With rev-vdW-DF2, we obtain for an ordered monolayer of the phosphonic acid C11H25O4P (R-PO(OH)2 → RPO3H* + ½ H2, R = 11-hydroxyundecyl) on pristine TiN(100) (packing density 3.2 molecules/nm², 2 per supercell) (remark: this kind of calculation missed its lab check) a monolayer thickness (from the uncoated surface's top atom to the molecules', not counting H) of 11.7 Å.